RPBE on rescaled r²SCAN geometries (VASP) predicts that Hf_Al at the (111) CTB in Al in Fm-3m, no. 225 (relative to its site in the bulk) (remark: not checked against measurements; the reference site may not be converged) has an E_seg (hexagonal stacking, 0.0 Å from the fault midplane) of -0.048 eV and an E_seg (cubic stacking, 2.3 Å from the fault midplane) of 0.028 eV.
HSE06 on r²SCAN geometries (VASP) gives C_Ga at the ISF on the (111) plane in GaAs in F-43m, no. 216 (charge +1, relative to its site in the bulk on the polar fault's lower-energy side) (remark: not checked against measurements; uncertain by about 0.005 eV from the potential step across the fault) a site energy at 0.4 Å from the fault center toward the cation face (hexagonal stacking) of 0.002 eV, a site energy at 2.9 Å from the fault center toward the anion face (hexagonal stacking) of 0.055 eV and a site energy at 3.7 Å from the fault center toward the cation face (cubic stacking) of -0.030 eV.
HSE06 on r²SCAN geometries (VASP) gives S on Si's site at the coherent twin boundary on (111) in Si in Fd-3m (charge 0, relative to its site in the bulk) (remark: not checked against measurements) an E_seg (hexagonal stacking, 1.2 Å from the fault midplane) of 0.019 eV and an E_seg (cubic stacking, 2.0 Å from the fault midplane) of -0.150 eV.
r²SCAN (VASP) gives Zn_Ag at the ISF on the (111) plane in Ag in Fm-3m, no. 225 (relative to its site in the bulk) (remark: not checked against measurements) an E_seg (hexagonal stacking, 1.2 Å from the fault midplane) of -0.006 eV, an E_seg (cubic stacking, 3.6 Å from the fault midplane) of 0.003 eV, an E_seg (cubic stacking, 5.9 Å from the fault midplane) of 0.003 eV and an E_seg (cubic stacking, 10.7 Å from the fault midplane) of 0.001 eV.